DFT results

H_O in low-density a-InGaZnO4 (5.24 g/cm³), H attached to In (1.87 Å) and a second In (1.90 Å), 2.68 Å from the closest O, charge state q = +1 | r2SCAN meta-GGA (remark: a learned potential made the glass; this method's wavenumbers just missed their lab check) | harmonic ν_max of H: 1567 cm-1 | Bader charge on H: -0.46 e